Computed values

Within RPBE at r2SCAN's lattice, Ta substituting for Hf adjacent to Si substituting for Hf in ordered Hf0.5Zr0.5O2 (Pc) (polar orthorhombic phase, Hf and Zr in alternate (001) planes, charge +1, C1 symmetry, local vibrational mode: the 2nd highest of 3, mostly of atoms other than the defect's Si) (remark: its lab check passed, but had no case like this) is found to have a mode frequency (harmonic) of 837 cm^-1.
Within PBEsol on rescaled r2SCAN geometries, a freestanding 0.71 nm thick membrane with (111) surface orientation, made of Ag (elemental silver) (Fm-3m) (3 atomic layers, with 6.9 H atoms/nm² adsorbed in an ordered layer on the top face) (remark: not checked against measurements) is found to have an E_ads per H atom (vs. ½ H2, negative = exothermic, ZPE excluded) of -0.02 eV.
titanium-doped HfO2, monoclinic P21/c polymorph, 12.5% cation-site doping (clamped to the polar phase's (001) plane at +2% biaxial strain, in its own lowest orientation, one quasi-random Hf28Ti4O64 cell) was studied in HSE06 on r2SCAN+rVV10 geometries (remark: not checked against measurements), where its top of the occupied states relative to that of the polar orthorhombic Pca2_1 film, anion-aligned equals 0.13 eV and its conduction-band-minimum shift from the polar Pca21 film's value, anion-aligned equals 0.08 eV.
the reaction Ru(acac)2(CO)2(g) + AlH(CH3)2(g) → RuAl(s) + 2 CHCCCH(g) + 6 CO(g) + 17/2 H2(g) (acac: acetylacetonate) was studied in rev-vdW-DF2 (remark: this method missed its lab check, putting depositions too far uphill), where its ΔE_elec of reaction equals 16.76 eV, its Δ_rG at 200 °C, p_i = 1 bar for every gas equals 5.08 eV, its Δ_rG at 300 °C, p_i = 1 bar for every gas equals 3.09 eV and its Δ_rG at 400 °C, p_i = 1 bar for every gas equals 1.09 eV.
an orthorhombic (Pca2_1) ZrO2(001) ferroelectric capacitor with Mo(110) electrodes at zero bias (8 cation planes thick, bcc Mo strained to fit the film, abrupt single-domain model, polarization counted from cubic fluorite, with 1 O added for each outermost cation at its top interface) was studied in LDA on r2SCAN+rVV10 geometries (remark: not checked against measurements; an energy is sensitive to the k-mesh), where its areal energy difference ΔE/A (polarised up minus polarised down) equals -0.34 J/m2.
Within PBEsol (partly with r2SCAN force constants) + T-matrix and Boltzmann transport, Br on O's site in wurtzite ZnO (P63mc) (charge +1, no free-carrier scattering, averaged over directions) (remark: the same calculation in r2SCAN missed its lab check on dopants that give free carriers; the defect's scattering is probably a little low) is found to have a defect concentration at which κ_latt(300 K) is 10% below its defect-free value of 1.1e+19 per cm³ and a defect concentration at which κ_latt(300 K) is 50% below its defect-free value of 2.2e+20 per cm³.
the gas-phase dissociation Fe(CO)3(thf)⁻ → Fe(CO)3⁻ + THF (thf: tetrahydrofuran) was studied in ωB97M-V//ωB97X-D3(BJ) (remark: not checked against measurements; spin-contaminated; a ground state's spin is unsure), where its dissociation energy (T = 0 K) equals 0.25 eV.
Within r2SCAN with a full core hole, an O atom (neighbours In at 2.04 Å (which has 4 O), In at 2.10 Å (5 O), In at 2.34 Å (5 O), In at 2.47 Å (6 O); 2.39 Å from the defect) at an O vacancy (charge +2; the missing O was bonded to 3 In and 1 Zn; nearest metals In at 2.3 Å, In at 2.3 Å, In at 2.6 Å, Zn at 2.7 Å and In at 3.3 Å) in a-In-Zn-O (cation ratio In:Zn = 2:1) (1 eV broadening, energy scale calibrated to ZnO's measured peak) (remark: not checked against measurements; a learned potential made the glass; includes a lasting rearrangement of the glass) is found to have a X-ray absorption cross-section σ at O K-edge peak 1 of 3 of 1.23 Mb, an absolute height of the 2nd of 3 peaks in the oxygen K-edge absorption spectrum of 0.66 Mb and an O K-edge XANES intensity at the top of peak 3 of 3 (as a cross section) of 0.47 Mb.
Within G0W0@ωB97X-D3(BJ)//ωB97X-D3(BJ), gaseous GaMe2(iPr-amd) (name: (N,N'-diisopropylacetamidinato)dimethylgallium) (remark: not checked against measurements) is found to have an IE of occupied level 20, numbered from the top with degenerate levels merged of 20.2 eV, an IE of occupied level 21, numbered from the top with degenerate levels merged of 21.2 eV, an IE of occupied level 22, numbered from the top with degenerate levels merged of 22.3 eV, an IE of occupied level 23, numbered from the top with degenerate levels merged of 23.5 eV, an IE of occupied level 24, numbered from the top with degenerate levels merged of 23.6 eV and an IE of occupied level 25, numbered from the top with degenerate levels merged of 24.3 eV.
a shorted capacitor of wurtzite Al0.67Sc0.33N (0001) between Ti-ended TiN(111) electrodes (8 cation planes thick, ordered alloy with zigzag chains of the rarer cation, rock-salt TiN strained to fit the film, single domain, with Si in place of all the outermost cations at its top interface) was studied in TASK on r2SCAN+rVV10 geometries (remark: not checked against measurements; the electrode is strained by up to 5.6%; an interface reacted; carriers spilled into the film in r2SCAN+rVV10, so barriers and fields reflect a pinned band edge, not the interface; such voltages were far off in lab checks, mostly with the wrong sign), where its built-in voltage V_bi (top minus bottom electron barrier, D = 0) equals -0.48 V.
Within r²SCAN, polar orthorhombic (Pca21) HfO2 with Er on 6.25% of the cation sites and compensating vacancies on 1.56% of the O sites (clamped to the polar phase's (111) plane at -2% biaxial strain, in its own lowest orientation, one quasi-random Hf30Er2O63 cell) (remark: not checked against measurements) is found to have a film energy relative to the polar orthorhombic phase (Pca2_1) film of -0.7 meV per formula unit.
Within rev-vdW-DF2, the reaction Ni(CH2CHCH2)(Cp)* → Ni(cyclo[CCHCHCHCH])(CH2CHCH2)* + H* on Ni-terminated δ-Ni2Si(100) (axes b < a < c) precovered with 1.9 CH2CHCH2 per nm² (1.05 nm² cell) (remark: this method missed its lab check on clean surfaces' barriers; the layer rearranges into a higher form than its reference, and a lower one may exist; an adsorbate's ring lies on the surface, and has nearly left its metal; the barrier may be too high, as the path starts above the reactants' lowest state) is found to have an energy barrier for the surface reaction from the adsorbed initial state of 1.23 eV.
Within RPBE, adsorbed Ta cluster of size n = 5 on Pt(111) (unreacted with the surface) (remark: the same calculation in r2SCAN+rVV10 missed its lab check; rests on an intact structure that is metastable against reacting with the surface) is found to have an E_upright/heaped − E_flat of 0.38 eV.
Within HSE, C substituting for Sb in stibnite antimony(III) sulfide (Pnma) (on the 4c site with 5 S neighbours at a mean 2.70 Å) is found to have a nearest-neighbour C–S distance, charge state +1 of 1.69 Å, a C dopant offset from the lattice site at q = +1 of 1.35 Å, a nearest-neighbour C–S distance, charge state 0 of 1.73 Å, a C dopant offset from the lattice site at q = 0 of 1.25 Å, a nearest-neighbour C–S distance, charge state -1 of 1.72 Å and a C dopant offset from the lattice site at q = -1 of 1.12 Å.
Zn substituting for Ga adjacent to Mg substituting for Ga in GaN (gallium(III) nitride) (charge 0, spin 1, about Cs symmetry, nucleus: Ga with 4 N at 1.94 to 1.95 Å, 4.91 Å from the atom with the most spin, mean of 2 alike) was studied in HSE (remark: probably depends on the cell's size; the isotropic part lacks core polarization), where its gallium-69 contact hyperfine constant equals -22.3 MHz and its b(⁶⁹Ga) (axial hf term, A∥ = a + 2b) equals 1.05 MHz.
Zn substituting for Ta in amorphous Ru37Ta37N26 (mean over sites) was studied in r²SCAN (remark: not checked against measurements; a learned potential made the glass; other atoms move most in some hops; only 2 sites gave a value; sites were chosen for an easy hop of the host's atom), where its E_m into a neighbouring V_Ta equals 0.34 eV and its vacancy-mechanism activation energy referenced to Ta self-diffusion, ΔE_m − E_b with E_b positive for attraction equals -0.78 eV.